Computed values

| Crystal | Symmetry | Case | Method | Result |
|---|---|---|---|---|
| CHf₄N | Cmmm, #65 | - | TM | mean density of states in a window of roughly ±0.2 eV centred on E_F 0.441 states/eV per atom |
| CuMg₃O₄ | R3̄m, #166 | in the CdMg₃O₄ lattice | DFT-r2SCAN | mean density of states in a window of roughly ±0.2 eV centred on E_F 0.535 states/eV per atom; spin polarisation of the electronic states near the Fermi level -100 %; maximum site-projected spin moment 0.632 Bohr magnetons |